DFT results

## hexagonal MoNiAs (P-62m, #189), substitutional P impurity at the As site (PAs) (3-fold site), 1 of 9 replaced
r²SCAN+SOC results
remark: doubtful: it includes the strain energy of another functional's geometry
substitutional energy: -1.06 eV

## Sc3Zn4Al2 (C2/m), (110) surface, 7.7 Å film
LDA results
work function Φ: 3.76 eV

## La2NiN2 (I4/mmm), O substituting for N, 1 in 10
HSE06 results
remark: doubtful: the average over energy may be far from the value at the Fermi level itself, and can even change the other way
N(E) within ~0.4 eV of E_F: 0.118 states/eV per atom

## IrCuAl (I4mm)
PBEsol results
N(E) within ~0.4 eV of E_F: 0.351 states/eV per atom

## Y2S2Se (Immm), As substituting for S, 1 in 14
HSE06+SOC results
net μ_spin per cell: 0.933 Bohr magnetons
largest local magnetic moment (spin contribution): 0.305 Bohr magnetons
largest single-atom μ_orb (magnitude): 0.038 Bohr magnetons

## monoclinic Pb3CdSnTe5 (Cm, #8), (010) surface, 9.0 Å slab
PET-OMat-S (machine-learned potential) results
surface formation energy: 0.13 J m-2

## Sr4AgAu3Bi4 (P-43m)
HSE06 results
bulk modulus: 46 GPa

## cubic Pd2Si (Fm-3m, #225), (111) surface, 13.1 Å slab
r²SCAN results
N(E) within ~0.2 eV of E_F: 0.415 states/eV per atom